DFT results

At the r2SCAN level, ilmenite-type magnesium metagermanate shows a max. principal κL (300 K, BTE, r2SCAN) of 18.22 W m-1 K-1.
According to r2SCAN+rVV10, Hg2ZnSe2S (#36) has a max. principal κL (300 K, BTE, r2SCAN) of 0.59 W m-1 K-1.